DFT results

ferroelectric orthorhombic hafnium oxide, Sr on the Hf site adjacent to Sr on the Hf site, charge 0, spin 1, about C1 symmetry, nucleus: Sr with 8 O at 2.31 to 3.09 Å, part of the defect, 3.35 Å from the atom with the most spin by HSE06 (remark: the electron may be partly the host's own) -> ⁸⁷Sr QCC (eQV_zz/h) -56.8 MHz, quadrupolar asymmetry parameter ηQ 0.80, local spin population from Voronoi analysis 0.000 electrons